Computed values

- 2H-MoSe₂ (space group P63/mmc) doped with 2.0×10²¹ cm⁻³ niobium occupying 12.5% of the molybdenum sites, non-SOC calculation, bulk layered phase, ordered array of charge-neutral dopants, undoped lattice constants from r2SCAN+rVV10: LAK on r2SCAN+rVV10 geometries (remark: the same calculation in HSE06 missed its lab check) optical effective mass along c (undoped host with as many holes in rigid bands) 1.57 m_e, optical effective mass perpendicular to c (undoped host with as many holes in rigid bands) 0.903 m_e
- B-doped Si₃Ge (P-4m2, 1.5×10²¹ cm⁻³, 4.17% of Si sites substituted), ordered alloy, periodic array of neutral dopants, site beside 4 Si, at the undoped r2SCAN lattice, site symmetry -42m, no spin-orbit coupling: TASK on r2SCAN geometries (remark: the same calculation in HSE06 missed its lab check; another form is close in energy, and other methods may prefer it) optical effective mass along c (undoped host with as many holes in rigid bands) 0.344 m_e, optical effective mass perpendicular to c (undoped host with as many holes in rigid bands) 0.343 m_e
- InGaZnO₄ (R3m) with [Zr_Zn] = 7.7×10²⁰ cm⁻³ (6.25% of all Zn sites), Ga and Zn on separate crystal planes, periodically arranged neutral dopants, cell fixed to the undoped r2SCAN one, spin-orbit interaction omitted: r2SCAN meta-GGA (remark: the same calculation in HSE06 missed its lab check) optical effective mass along c (undoped host with as many electrons in rigid bands) 0.606 m_e, optical effective mass perpendicular to c (undoped host with as many electrons in rigid bands) 0.458 m_e
- GaN (P63mc) with Be on 6.25% of the Ga sites (2.7×10²¹ cm⁻³), periodic array of neutral dopants, at the undoped r2SCAN lattice, no spin-orbit coupling: TASK on r2SCAN geometries (remark: the same calculation in HSE06 missed its lab check) optical effective mass along c (undoped host with as many holes in rigid bands) 1.37 m_e, optical effective mass perpendicular to c (undoped host with as many holes in rigid bands) 1.39 m_e
- hexagonal ZnO (P63mc) with La substituting for 2.78% of the Zn atoms (1.2×10²¹ cm⁻³), neutral dopants in a periodic supercell, undoped r2SCAN lattice parameters, without SOC: HSE06 on r2SCAN geometries (remark: this method missed its lab check) optical effective mass along c (undoped host with as many electrons in rigid bands) 0.435 m_e, optical effective mass perpendicular to c (undoped host with as many electrons in rigid bands) 0.453 m_e
- InGaZnO4 (R3m) with Ce on 11.1% of the Ga sites (1.4×10²¹ cm⁻³), crystal with Ga and Zn in separate layers, periodic array of neutral dopants, at the undoped r2SCAN lattice, no spin-orbit coupling: LAK on r2SCAN geometries (remark: the same calculation in HSE06 missed its lab check; dopant states pin the Fermi level, so the carrier count is an estimate) optical effective mass along c (undoped host with as many electrons in rigid bands) 0.324 m_e, optical effective mass perpendicular to c (undoped host with as many electrons in rigid bands) 0.325 m_e
- InGaZnO₄ (R3m) with [Nb_Ga] = 7.7×10²⁰ cm⁻³ (6.25% of all Ga sites), gallium and zinc occupying different crystal layers, neutral dopant superlattice, r2SCAN cell parameters of the undoped host, site symmetry m (Cs), SOC excluded: TASK on r2SCAN geometries (remark: the same calculation in HSE06 missed its lab check; another form is close in energy, and other methods may prefer it) optical effective mass along c (undoped host with as many electrons in rigid bands) 0.414 m_e, optical effective mass perpendicular to c (undoped host with as many electrons in rigid bands) 0.396 m_e
- In-doped Si₃Ge (P-4m2, 1.5×10²¹ cm⁻³, 12.5% of Ge sites substituted), ordered alloy, periodically repeated neutral dopants, lattice constants fixed at the undoped r2SCAN values, no SOC: TASK on r2SCAN geometries (remark: the same calculation in HSE06 missed its lab check) optical effective mass along c (undoped host with as many holes in rigid bands) 0.344 m_e, optical effective mass perpendicular to c (undoped host with as many holes in rigid bands) 0.343 m_e
- InGaZnO₄ (R3m) with [Al_Zn] = 4.9×10²⁰ cm⁻³ (4% of all Zn sites), Ga and Zn on separate crystal planes, periodically arranged neutral dopants, cell fixed to the undoped r2SCAN one, spin-orbit interaction omitted: r2SCAN meta-GGA (remark: the same calculation in HSE06 missed its lab check) optical effective mass along c (undoped host with as many electrons in rigid bands) 0.355 m_e, optical effective mass perpendicular to c (undoped host with as many electrons in rigid bands) 0.354 m_e
- Si₃Ge (P-4m2) with a substitutional Al concentration of 3.8×10²⁰/cm³ (3.12% of Ge lattice sites), ordered alloy, periodically repeated neutral dopants, lattice constants fixed at the undoped r2SCAN values, no SOC: r2SCAN meta-GGA (remark: the same calculation in HSE06 missed its lab check) optical effective mass along c (undoped host with as many holes in rigid bands) 0.322 m_e, optical effective mass perpendicular to c (undoped host with as many holes in rigid bands) 0.325 m_e
- R3m InGaZnO₄ with 25% of the In atoms replaced by W (3.1×10²¹ cm⁻³), Ga and Zn on separate crystal planes, periodically arranged neutral dopants, cell fixed to the undoped r2SCAN one, spin-orbit interaction omitted: LAK on r2SCAN geometries (remark: the same calculation in HSE06 missed its lab check; dopant states pin the Fermi level, so the carrier count is an estimate) optical effective mass along c (undoped host with as many electrons in rigid bands) 0.346 m_e, optical effective mass perpendicular to c (undoped host with as many electrons in rigid bands) 0.344 m_e
- Si3Ge (P-4m2) with In on 4.17% of the Si sites (1.5×10²¹ cm⁻³), ordered alloy, periodic array of neutral dopants, site beside 2 Si and 2 Ge, at the undoped r2SCAN lattice, site symmetry mm2, no spin-orbit coupling: LAK on r2SCAN geometries (remark: the same calculation in HSE06 missed its lab check; another form is close in energy, and other methods may prefer it) optical effective mass along c (undoped host with as many holes in rigid bands) 0.390 m_e, optical effective mass perpendicular to c (undoped host with as many holes in rigid bands) 0.388 m_e